Compound, Case, Method, Remark, gas-phase electronic contribution to the activation free energy at 25 °C [kJ mol⁻¹], "ΔΔG‡_solv (continuum model, 25 °C) [kJ mol⁻¹]", Zero-point correction to the Gibbs free energy barrier at 25 °C [kJ mol⁻¹], Thermal enthalpy correction to ΔG‡ (excluding ZPE) at 25 °C [kJ mol⁻¹], Entropic contribution (−TΔS‡) to the Gibbs free energy of activation at 25 °C [kJ mol⁻¹]
Ge–O bond cleavage in Ge(OH)F2-OSiH3 (a cluster model of SiGe oxide) by HCl in aqueous solution, "3 further explicit waters, etchant at 1 mol/L, its parts already together, associative path", ωB97M-V/SMD//B3LYP-D4, "this method missed its lab check; another path, with a much lower barrier, may be taken instead", -26.3, 67.3, -4.6, 0.7, -3.9
"hydrolysis of Si-O in the Si(OH)2-O linkage of the Si(OH)2O(SiH2O)2 ring (cluster model of strained SiO2) by water with NH3 assisting, in aqueous solution", "3 further explicit waters, etchant at 1 mol/L, associative path", ωB97M-V/SMD//B3LYP-D4, this method missed its lab check, -21.2, -3.5, 16.6, -4.0, 62.5
cleavage of the Si–Si bond in the Si cluster model Si(SiH3)(OH)2-SiH3 by aqueous HF2⁻, "4 further explicit waters, etchant at 1 mol/L, associative path", ωB97M-V/SMD//B3LYP-D4, this method missed its lab check, -87.7, 76.0, 5.9, -1.6, 55.5
reaction of aqueous HF2⁻ with Si(SiH3)3-Cl (a cluster model of Si after halogen etching) that breaks the Si-Cl bond, "1 further explicit water, etchant at 1 mol/L, associative path", ωB97M-V/SMD//B3LYP-D4, this method missed its lab check; with so few waters the barrier may be far off, -123.4, 81.2, 8.4, 1.6, 47.3
oxidation of the Ge–Ge bond in the germanium cluster model Ge(GeH3)(OH)F–GeH3 by HO2⁻ in aqueous solution, "3 further explicit waters, etchant at 1 mol/L, multistep oxidation", ωB97M-V/SMD//B3LYP-D4, "this method missed its lab check; probably too high, as this functional overestimates saddles with a long O-O bond; ωB97M-V's barriers for Ge and SiGe are far above those from measured etch rates", 106.4, -20.4, -8.2, 1.0, -3.5
aqueous cleavage of the Si-O bond of Si(OSi(OH)3)F2-OSi(OH)3 (a cluster model of SiO2) by water (helped by H3PO4), "3 further explicit waters, etchant at 1 mol/L, associative path", ωB97M-V/SMD//B3LYP-D4, this method missed its lab check, -27.5, 5.2, 7.3, -7.1, 74.6
the aqueous oxidation of the Ge-Ge bond of GeH2(GeH3)-GeH3 (a cluster model of germanium) by HO2⁻, "6 further explicit waters, etchant at 1 mol/L, one-step oxidation", ωB97M-V/SMD//B3LYP-D4, "this method missed its lab check; probably too high, as this functional overestimates saddles with a long O-O bond; ωB97M-V's barriers for Ge and SiGe are far above those from measured etch rates", 13.3, 56.6, 3.2, 3.9, 46.7
aqueous oxidation of the Si-Si bond of Si(NH2)3-SiH3 (a cluster model of silicon-rich nitride) by peracetic acid, "3 further explicit waters, etchant at 1 mol/L, multistep oxidation", ωB97M-V/SMD//B3LYP-D4, this method missed its lab check, -18.5, -14.5, 13.4, -1.7, 57.1
wet-chemical oxidation of the Si-C bond in a SiOCH low-k dielectric (Si(OH)F2-CH3 cluster) by aqueous H2SO5, "3 further explicit waters, etchant at 1 mol/L, its parts already together, multistep oxidation", ωB97M-V/SMD//B3LYP-D4, "this method missed its lab check; B3LYP-D4 and ωB97M-V disagree, so the saddle may be misplaced; probably too high, as this functional overestimates saddles with a long O-O bond", 128.4, -16.3, -8.8, 0.4, 50.3
H3O⁺-mediated hydrolysis of the Si–C bond of the SiC or SiCO model cluster SiF3-CH2Si(OH)3 in water, "3 further explicit waters, etchant at 1 mol/L, associative path", ωB97M-V/SMD//B3LYP-D4, "this method missed its lab check; probably too high, as the hydronium must stay beside the bond", 130.2, -16.0, 6.5, -8.7, 72.9
the aqueous oxidation of the Si-Si bond of Si(SiH3)(OH)2-SiH3 (a cluster model of silicon) by H2O2, "4 further explicit waters, etchant at 1 mol/L, multistep oxidation", ωB97M-V/SMD//B3LYP-D4, this method missed its lab check, 36.5, -3.8, 0.8, -2.1, 57.9
silicon–hydrogen bond cleavage by the HF2⁻ ion in water for silicon modeled as a Si(SiH3)3-H cluster, "6 further explicit waters, etchant at 1 mol/L, associative path", ωB97M-V/SMD//B3LYP-D4, this method missed its lab check, 80.2, -10.7, -11.0, 6.7, 39.3
"reaction of Zn(OH)(H2O)2-OGa(OH)2(H2O) with H2C2O4 in water breaking the Zn-O bond (cluster model of an In, Ga, Zn or Sn oxide such as IGZO or ITO)", "3 further explicit waters, etchant at 1 mol/L, a path on which the metal first binds the new group", ωB97M-V/SMD//B3LYP-D4, "this method missed its lab check; the metal has fewer neighbors than in many solids, so may react far more easily than its film; the metal may hold too few waters; ωB97M-V's barriers on metals are below measured ones; forms with a further bridge, which can be much lower, were left out", 22.5, -7.1, 8.6, -6.1, 13.0
aqueous hydrolytic cleavage of the Si-O bond of SiF3-OSiH3 (SiO2 cluster model) with acetic acid assistance, "3 further explicit waters, etchant at 1 mol/L, associative path", ωB97M-V/SMD//B3LYP-D4, this method missed its lab check, 21.7, -57.2, 6.8, -2.3, 59.1
the aqueous cleavage of the Al-N bond of AlF2(H2O)-NHAl(OH)2(H2O) (a cluster model of AlN) by HF, "3 further explicit waters, etchant at 1 mol/L, a path on which the metal first binds the new group", ωB97M-V/SMD//B3LYP-D4, "this method missed its lab check; the metal has fewer neighbors than in many solids, so may react far more easily than its film; the metal may hold too few waters; ωB97M-V's barriers on metals are below measured ones; forms with a further bridge, which can be much lower, were left out", 36.2, 30.3, -13.5, 3.4, -9.5
Si-C bond of Si(OH)3-CH2F cleaved by water in aqueous solution (a cluster model of an as-made or plasma-treated low-k film), "3 further explicit waters, in pure water, associative path", ωB97M-V/SMD//B3LYP-D4, this method missed its lab check, 115.8, 6.3, 7.1, -5.0, 53.1